C<sub>12</sub>H<sub>19</sub>N<sub>3</sub>O<sub>3</sub> (space group P2<sub>1</sub>, #4); r2SCAN+rVV10; electron effective mass for density of states calculations 9.2 mₑ; effective conduction band density of states (300 K) 7e+20 cm⁻³; splitting between the lowest and second-lowest conduction bands 0.00 eV; hole effective mass m<sub>h</sub>* 11 mₑ; hole density-of-states effective mass 12 mₑ; effective valence band density of states (300 K) 1e+21 cm⁻³
BaGa7 (space group C2/m); r²SCAN; volume 21.7 Å^3/atom
SrMgF<sub>4</sub> (strontium magnesium fluoride) (space group P2<sub>1</sub>, #4); r²SCAN; d<sub>NN</sub>(Mg–F) 1.91 Å; d<sub>NN</sub>(Sr–F) 2.38 Å
LaNiZn<sub>4</sub> (space group P-6m2, #187); r²SCAN; Fermi-level density of states 0.54 per eV per atom